{"formula": "amorphous InGa₃Zn₂O₈ capped with amorphous Al₂O₃", "case": "Al atom (bonded to 4 O at 1.81 to 2.23 Å; 1.6 Å from the defect's centre; 3.7 Å into the amorphous Al2O3 from the interface) at an O vacancy (charge 0; 5.2 Å into the amorphous Al2O3 from the interface) in a stack", "xc": "HSE06", "remark": "one small model of the interface", "ground-state intrinsic atomic orbital (IAO) charge on the aluminum atom [e]": 0.82}
{"formula": "amorphous organosilicate dielectric (SiCOH) with a CH₂ bridge fraction of 0.25 (model composition Si₃₂C₁₆O₄₈H₃₂)", "case": "reaction Si-C + H2 → Si-H + H-C of one molecule with one Si-C bond, after the molecule has cleaved one typical 1.86 Å bond between the attacked Si center with 2 O and 2 C ligands and a leaving C connected to 2 H and 2 Si at 107, 110 and 115 degrees to that bond", "xc": "r2SCAN+rVV10", "remark": "the glass is a bond-switching model", "distance between the attacked Si and the leaving C [Å]": 3.18, "Si(attacked)–H(attacking, from the molecule) distance [Å]": 1.47, "distance between the attacking H of the molecule and the transferred H [Å]": 2.22, "distance d(C–H) between the leaving and transferred atoms [Å]": 1.09}
{"formula": "(0001)-oriented wurtzite AlN between short-circuited (110)-oriented RhAl electrodes", "case": "monodomain ferroelectric 8 cation layers thick, CsCl-type RhAl constrained to its in-plane lattice, abrupt interfaces", "xc": "TASK on r2SCAN+rVV10 geometries", "remark": "the same calculation in r2SCAN+rVV10 missed its lab check; the electrode is strained by up to 6.4%; sensitive to the k-mesh; includes any change in the interface's bonding", "Δφ_Bn on switching P from pointing toward the electrode to pointing away from it [eV]": 0.14}
{"formula": "zinc blende gallium monoarsenide", "case": "Ga-site vacancy (VGa), charge 0, spin 3/2, about C3v symmetry, nucleus: As with 3 Ga at 2.46 Å, with the most spin", "xc": "HSE06", "remark": "the isotropic part lacks core polarization; in a test radical the isotropic part was over 25% off the all-electron value", "isotropic hyperfine coupling to arsenic-75 [MHz]": 113, "⁷⁵As anisotropic HFCC (A∥ − A_iso)/2 [MHz]": 61.0}
{"formula": "gas-phase dissociation SH(OMe)⁺ → S(OMe)⁺ + H", "xc": "ωB97M-V//ωB97X-D3(BJ)", "remark": "not checked against measurements", "energy of dissociation at 0 K [eV]": 3.33}
{"formula": "PH₃ on the Ru/Si-terminated CsCl-type RuSi(110) surface", "xc": "detailed balance with unit sticking on optB88-vdW//rev-vdW-DF2", "remark": "the same calculation in rev-vdW-DF2 missed its lab check on binding energies; some starts fell apart, so it may be short-lived", "desorption rate constant at 200 °C, log10(k/s⁻¹)": 1.7, "desorption rate constant at 300 °C, log10(k/s⁻¹)": 4.0, "desorption rate constant at 400 °C, log10(k/s⁻¹)": 5.7}
{"formula": "dissociative electron attachment to gas-phase NbO₂Cl yielding Cl⁻ and NbO₂", "xc": "r2SCAN-D4//ωB97X-D3(BJ)", "remark": "not checked against measurements", "thermodynamic energy threshold E_thr at 0 K [eV]": 1.15}
{"formula": "bare α-Al2O3(0001)", "case": "reaction MoF6 → MoF5* + F* (dissociative adsorption), 1.37 nm² cell", "xc": "rev-vdW-DF2//r2SCAN+rVV10", "remark": "r2SCAN+rVV10 missed its lab check on barriers; a barrierless path may exist; a lower path may exist; the path was followed in a higher electronic state; the saddle covers only part of the step; the saddle may be that of another motion", "E_TS − E(separated reactants) [eV]": -0.47}
{"formula": "W (wolfram)", "sg": "Im-3m, No. 229", "case": "slip by 1/2[1-11] on the (110) plane, ε_xx = ε_yy = +2%, with x and y in the plane", "xc": "r2SCAN", "remark": "not checked against measurements", "unstable stacking energy, atoms relaxed only perpendicular to the fault plane [mJ/m²]": 1957, "fraction of the full slip at which the generalized stacking fault energy peaks, relaxed only along the normal": 0.5, "ideal shear strength (atoms relaxed only normal to the slip plane) [GPa]": 23.39}
{"formula": "gaseous GeF2Br2", "case": "name: dibromodifluorogermane", "xc": "binary-encounter-Bethe (BEB) theory on Hartree-Fock orbitals with an ωB97M-V threshold", "remark": "not checked against measurements", "total EI cross section (100 eV) [Å²]": 10.8, "total EI cross section (200 eV) [Å²]": 8.76, "total EI cross section (500 eV) [Å²]": 5.25, "total EI cross section (1000 eV) [Å²]": 3.22}
{"formula": "alpha-quartz germanium(IV) oxide", "case": "interstitial Mo (Moᵢ)", "xc": "HSE06", "remark": "a lower state may be missing; a charge may not be stable; the carriers may be the host's own; this method missed its lab check", "highest stable defect charge state [e]": 6}
{"formula": "germanium-doped wurtzite AlN (6.25% of the cation sites) with 2.08% compensating cation vacancies", "case": "zero stress, one Al₄₄Ge₃N₄₈ special quasirandom structure (SQS), single-domain", "xc": "PBEsol", "remark": "the same calculation in r2SCAN+rVV10 missed its lab check", "piezoelectric charge constant d33 [pm/V]": 6.6, "piezoelectric charge constant d31 [pm/V]": -2.8, "piezoelectric charge constant d15 [pm/V]": -3.2, "substrate-clamped piezoelectric response d33,f along c [pm/V]": 4.90}
{"formula": "HfO₂/Si(001) interface", "case": "O atom (bonded to 1 Si at 1.66 Å and 2 Hf at 2.17 to 2.48 Å; 1.0 Å into the amorphous HfO2 from the interface) in a stack", "xc": "HSE06 ΔSCF", "remark": "atoms' shifts narrowly missed their lab check; one small model of the interface", "O 1s chemical shift from the average binding energy in the bulk-like region of the amorphous HfO₂ [eV]": 0.78}
{"formula": "the aqueous cleavage of the Si-N bond of Si(NH2)3-NH2 (a cluster model of silicon nitride) by HF with H3O⁺", "case": "3 further explicit waters, etchant at 1 mol/L, its parts already together, associative path", "xc": "DLPNO-CCSD(T)/CBS//B3LYP-D4 plus ωB97M-V/SMD solvation", "remark": "this method missed its lab check", "relative Gibbs energy of the post-reaction complex (25 °C, separated reactants as zero) [kJ/mol]": -218.2}
{"formula": "a-In–Ga–Zn–O with cation ratio In:Ga:Zn = 3:2:1", "case": "O vacancy holding one H (charge 0; as H on metal; the missing O was bonded to 3 In; nearest metals In at 2.0 Å, In at 2.3 Å, In at 2.5 Å, In at 3.0 Å and In at 3.5 Å)", "xc": "HSE06 on r2SCAN geometries", "remark": "not checked against measurements; a learned potential made the glass; it may ionize in a larger cell; this form is never the stable one in HSE06", "root-mean-square width of the entire electron spin resonance spectrum arising from indium, gallium and hydrogen hyperfine interactions [mT]": 323.1, "rms width of the whole ESR spectrum from In, Ga and H hyperfine coupling with the dominant nucleus omitted [mT]": 177.2, "spin participation ratio (as a fraction of a cell of about 170 atoms)": 0.049}
{"formula": "one fluorine atom introduced into the amorphous TiSi structure", "case": "one structural model, energetically preferred site, distances to Ti: 1.98, 2.12, 2.20, 2.26 Å", "xc": "r2SCAN", "remark": "a most stable site has a host atom moved to another place, and a lower one may have been missed; a learned potential made the glass", "F Bader charge [e]": -0.84, "approx. partial volume V_F [Å3]": 9.8, "max. host atom displacement (Si moves most) [Å]": 1.85}
{"formula": "gaseous CHFBr", "case": "name: bromofluoromethyl radical", "xc": "binary-encounter-Bethe (BEB) theory on Hartree-Fock orbitals with an ωB97M-V threshold", "remark": "not checked against measurements", "total EI cross section (10 eV) [Å²]": 0.0823, "total EI cross section (12 eV) [Å²]": 0.262, "total EI cross section (15 eV) [Å²]": 1.04, "total EI cross section (20 eV) [Å²]": 2.37, "total EI cross section (30 eV) [Å²]": 4.42, "total EI cross section (50 eV) [Å²]": 6.23}
{"formula": "SiH₃Cl/TiSi(210) (Si termination, lattice parameters b < c < a)", "xc": "rev-vdW-DF2", "d_min(Si–Ti), adsorbate Si to surface Ti [Å]": 2.54, "shortest Si-Si bond length at the adsorbate/surface interface [Å]": 2.75, "d_min(H–Ti), adsorbate H to surface Ti [Å]": 1.83, "d_min(Cl–Ti), adsorbate Cl to surface Ti [Å]": 2.66, "longest silicon-hydrogen bond length in the adsorbate [Å]": 1.64, "adsorbate Si–Cl bond length [Å]": 2.28}
{"formula": "the gas-phase dissociation W(O)H2 → WH2 + O", "xc": "B2GP-PLYP-D3(BJ)//ωB97X-D3(BJ)", "remark": "not checked against measurements", "ΔE_diss(0 K) [eV]": 7.83}
{"formula": "amorphous SiO₂ surface with an OH density of 4.1 nm⁻²", "case": "reaction [C2H3O2]* + CoCp2 → C5H5* + [C2H3O2]Co(C5H5) (CoCp2 = bis(cyclopentadienyl)cobalt) at a full inhibitor layer of acetic acid (bound by AcOH + OH* → C2H3O2* + H2O; 3.4 per nm²), in-plane cell area 1.45 nm²", "xc": "optB88-vdW//r2SCAN+rVV10", "remark": "not checked against measurements; one patch of a glass that a learned potential made; the slab has a lower form", "E(adsorbed products) − E(separated reactants) [eV]": 0.54, "ΔE, separated reactants → separated products [eV]": 1.21}
{"formula": "acetylacetone (enol) adsorbed on bare monoclinic HfO2(001)", "case": "intact molecule, surface coverage 0.95 nm^-2", "xc": "ωB97M-V//r2SCAN+rVV10", "remark": "the surface is metastable, as it has a lower form; at best metastable, as a reacted form is lower in r2SCAN+rVV10; a bond of the surface opens", "adsorbate binding energy E_b (more negative = stronger binding) [eV]": -3.05}
{"formula": "surface step TaCl₅* + AlI₃* → AlClI₃* + TaCl₄* on the aluminum-terminated (110) face of Al₃Ta", "xc": "harmonic transition-state theory on optB88-vdW//rev-vdW-DF2", "remark": "the same calculation in rev-vdW-DF2 missed its lab check on barriers; a bond is so stretched that an adsorbate may be little more than its pieces; the program warned about an electronic state; the path may rise further; a much lower path may exist; only an estimate, as no saddle converged; further bonds break past the saddle", "base-10 logarithm of the per-site reverse rate constant in s⁻¹ at 300 °C and unit coverages": -1.9}
{"formula": "4H-carborundum", "case": "Ba substituting for Si (BaSi), 4H polytype, quasicubic silicon site, -2 charge state", "xc": "PBEsol", "remark": "from a small supercell, whose images affect the defect strongly", "d(Ba–C) for the 3 closest C atoms [Å]": 2.38, "Ba–C stretching force constant for the 3 nearest C neighbors [eV/Å²]": 9.5, "d(Ba–C) for the 4th nearest C atom [Å]": 2.46, "k_stretch(Ba–C) for the 4th nearest C [eV/Å²]": 8.0}
{"formula": "amorphous ternary oxide containing indium and zinc in a mole ratio of 2 to 1", "case": "O atom (bonded to 3 In and 1 Zn at 2.05 to 2.24 Å), sample 1, generated by quenching, no defect introduced", "xc": "HSE06 on r2SCAN geometries", "remark": "such values missed their lab check; a learned potential made the glass", "¹⁷O quadrupolar coupling constant C_Q [MHz]": 3.32}
{"formula": "O atom adsorbed on the surface of a freestanding 1T-ZrS₂ monolayer", "xc": "dielectric-dependent range-separated hybrid r2SCAN", "remark": "the same atoms are lower as another defect; such values missed their lab check", "ε(1+/0) − E_v [eV]": 0.60, "E_c − ε(1+/0) [eV]": 2.26, "(+1/0) charge transition level relative to the vacuum level [eV]": -6.91}
{"formula": "Hf₀.₅Zr₀.₅O₂ (polar orthorhombic Pca2₁) doped with Lu on 18.8% of the cation sublattice and charge-balanced by vacancies on 4.69% of O sites", "case": "fully relaxed, single Hf₁₃Zr₁₃Lu₆O₆₁ SQS", "xc": "r2SCAN+rVV10", "remark": "the polar phase is strongly distorted", "effective coordination number of oxygen": 3.4, "average bond length l_av of O [Å]": 2.148}
{"formula": "amorphous Si3N4 with 4.3 NH2 and 4.3 NH per nm²", "case": "reaction MoF6 → MoF5* + F* at a full inhibitor layer of acetic acid (bound by AcOH + NH2* → C2H3O2* + NH3; 4.3 per nm²), 1.16 nm² cell", "xc": "r2SCAN+rVV10", "remark": "not checked against measurements; from a constrained structure, not a true saddle; its edge-sharing tetrahedra may be unusually reactive; one patch of a glass that a learned potential made; the slab has a lower form", "energy of the transition state with respect to the separated reactants [eV]": -0.28, "E_a from the adsorbed state [eV]": 0.31, "change in transition-state energy due to the inhibitor (inhibited − uninhibited, most favorable site on each) [eV]": 0.36}
{"formula": "amorphous ternary oxide containing indium and gallium in a mole ratio of 1 to 5", "case": "O atom (neighbours Ga at 1.81 Å (which has 4 O), Ga at 1.97 Å (5 O), In at 2.10 Å (5 O); 2.43 Å from the defect) at interstitial H (charge -1; as H on metal; nearest metals Ga at 1.5 Å, Ga at 2.5 Å, In at 2.5 Å, Ga at 3.0 Å and Ga at 3.2 Å)", "xc": "r2SCAN ΔSCF", "remark": "not checked against measurements; a learned potential made the glass; usually not the lowest form at this charge; includes a lasting rearrangement of the glass; without the cell's charged background, about 0.2 eV higher per unit of positive charge", "O 1s binding energy relative to the average for oxygen in the defect-free film [eV]": -0.66}
{"formula": "ethylcyclopentadienyl (EtCp) adlayer on Ir(211)", "case": "slab cell with a surface area of 1.82 nm²", "xc": "r2SCAN+rVV10//rev-vdW-DF2", "remark": "not checked against measurements; a forced packing, past saturation", "adlayer formation energy per adsorbate at 3.8/nm², with gaseous CH₄ and H₂ as reference states [eV]": 6.26, "adlayer formation energy per adsorbate at 4.4/nm², with gaseous CH₄ and H₂ as reference states [eV]": 6.62}
{"formula": "F atom elimination from SiF₂(NH₂)₂ upon gas-phase electron capture to leave the SiF(NH₂)₂⁻ anion", "xc": "PBE0-D3(BJ)//ωB97X-D3(BJ)", "remark": "not checked against measurements", "thermodynamic energy threshold E_thr at 0 K [eV]": 5.81}
{"formula": "an adlayer of CoCp on Co(0001)", "case": "1.33 nm² cell", "xc": "r2SCAN+rVV10//rev-vdW-DF2", "remark": "not checked against measurements; its magnetic state may differ from rev-vdW-DF2's", "integral formation energy per adsorbate at 0.8 nm⁻², Co(s)/CH₄(g)/H₂(g) references [eV]": 5.83, "integral formation energy per adsorbate at 1.5 nm⁻², Co(s)/CH₄(g)/H₂(g) references [eV]": 5.72, "integral formation energy per adsorbate at 2.3 nm⁻², Co(s)/CH₄(g)/H₂(g) references [eV]": 5.79, "integral formation energy per adsorbate at 3.0 nm⁻², Co(s)/CH₄(g)/H₂(g) references [eV]": 5.79, "integral formation energy per adsorbate at 4.5 nm⁻², Co(s)/CH₄(g)/H₂(g) references [eV]": 6.35, "integral formation energy per adsorbate at 5.3 nm⁻², Co(s)/CH₄(g)/H₂(g) references [eV]": 6.63}
{"formula": "a-In–Ga–Zn–O with cation ratio In:Ga:Zn = 1:1:2", "case": "O atom (bonded to 1 In, 1 Ga and 1 Zn; 3.20 Å from the defect) at an O vacancy holding one H (charge +1; as H on metal; the missing O was bonded to 1 In, 1 Ga and 1 Zn; nearest metals Ga at 1.6 Å, In at 2.1 Å, Zn at 2.4 Å, Zn at 3.2 Å and Zn at 3.3 Å)", "xc": "r2SCAN", "remark": "such values missed their lab check; a learned potential made the glass", "¹⁷O quadrupolar coupling constant C_Q [MHz]": 5.34, "asymmetry parameter of the nuclear quadrupole interaction": 0.61}